Computed values

Q: What does CCSD(T)//ωB97X-D3(BJ) give for H atom elimination upon electron attachment to isolated C$_2$H$_3$Cl yielding CHClCH⁻ as fragments held weakly together (parent molecule: chloroethylene) (remark: not checked against measurements)?
A: The thermochemical reaction threshold ΔE(0 K) is 1.51 eV.

Q: What does ωB97M-V//ωB97X-D3(BJ) give for the gas-phase dissociative ionization e⁻ + Ir(MeCp)(CO) → Ir(CO)⁺ + MeCp + 2 e⁻ (remark: not checked against measurements; a ground state's spin is unsure)?
A: The thermochemical reaction threshold ΔE(0 K) is 11.57 eV.

Q: What does CCSD(T)//ωB97X-D3(BJ) give for the dissociative (e,2e) reaction of gas-phase YFCl$_2$ leading to neutral YCl$_2$ and the F⁺ ion (remark: not checked against measurements)?
A: The thermochemical reaction threshold ΔE(0 K) is 24.16 eV.

Q: What does r²SCAN-D4//ωB97X-D3(BJ) give for the gas-phase ion-pair dissociation e⁻ + WF$_2$Cl → WF$_2$⁺ + Cl⁻ + e⁻ (remark: not checked against measurements)?
A: The thermochemical reaction threshold ΔE(0 K) is 9.00 eV.

Task: estimate the r²SCAN-D4//ωB97X-D3(BJ) result for electron-induced dipolar dissociation (DD) of an isolated BeO molecule into Be⁺ and O⁻ (remark: not checked against measurements).
Answer: thermochemical reaction threshold ΔE(0 K) 12.02 eV

Q: What does r²SCAN-D4//ωB97X-D3(BJ) give for the gas-phase dissociative electron attachment e⁻ + GeMeI → GeI⁻ + CH3 (remark: not checked against measurements)?
A: The thermochemical reaction threshold ΔE(0 K) is 0.83 eV.

Q: What does PBE0-D3(BJ)//ωB97X-D3(BJ) give for the gas-phase electron-impact dissociative ionization e + MoCl$_4$(NH$_2$) → MoCl$_4$⁺ + NH$_2$ + 2e (remark: not checked against measurements)?
A: The thermochemical reaction threshold ΔE(0 K) is 10.91 eV.

Q: What does ωB97M-V//ωB97X-D3(BJ) give for the gas-phase ion-pair formation e⁻ + AlMe2(OMe) → AlMe2⁺ + OCH3⁻ + e⁻ (remark: not checked against measurements)?
A: The thermochemical reaction threshold ΔE(0 K) is 9.57 eV.

Task: estimate the B2GP-PLYP-D3(BJ)//ωB97X-D3(BJ) result for the gas-phase dissociative ionization e⁻ + ZrMeCl3 → ZrCl3⁺ + CH3 + 2 e⁻ (remark: not checked against measurements).
Answer: thermochemical reaction threshold ΔE(0 K) 10.82 eV

Q: What does ωB97M-V//ωB97X-D3(BJ) give for the gas-phase dissociative electron attachment e⁻ + MoCp(CO)2 → Mo(CO)2 + Cp⁻ (remark: not checked against measurements; a ground state's spin is unsure)?
A: The thermochemical reaction threshold ΔE(0 K) is 2.70 eV.

Q: What does B2GP-PLYP-D3(BJ)//ωB97X-D3(BJ) give for the gas-phase dissociative ionization e⁻ + PdCpF → PdCp + F⁺ + 2 e⁻ (remark: not checked against measurements; a ground state's spin is unsure; a structure keeps a stray imaginary mode)?
A: The thermochemical reaction threshold ΔE(0 K) is 21.08 eV.

Task: estimate the CCSD(T)//ωB97X-D3(BJ) result for the gas-phase dissociative electron attachment e⁻ + Hdmap → dmap + H⁻ (parent molecule: 1-dimethylamino-2-propanol, dmap: 1-dimethylamino-2-propoxyl radical) (remark: not checked against measurements).
Answer: thermochemical reaction threshold ΔE(0 K) 3.81 eV